DFT results

formula; symmetry; case; theory; remark; result
orthorhombic hafnium oxide (HfO2); #29; V_O, ground-state configuration in each charge state; HSE06 hybrid DFT; "its two charges lie on unlike sites or axes; not checked against measurements"; "charge-state transition level (0/1+) referenced to the VBM 3.88 eV; pressure coefficient of the (+1/0) transition level relative to the valence band maximum -7 meV/GPa; pressure coefficient of EC − ε(+1/0) 16 meV/GPa"
O-doped puckered SnSe monolayer, O on the Se sublattice, free-standing; -; -; r2SCAN+rVV10 with spin–orbit coupling; "one charge is never the lowest in HSE06 (negative U); such values missed their lab check"; "charge-state transition level (1−/0) referenced to the VBM 1.47 eV; charge-state transition level (1−/0) under the CBM -0.17 eV; position of the 0/-1 defect transition level relative to E_vac -3.17 eV; charge-state transition level (2−/1−) referenced to the VBM 1.44 eV; charge-state transition level (2−/1−) under the CBM -0.14 eV; position of the -1/-2 defect transition level relative to E_vac -3.21 eV"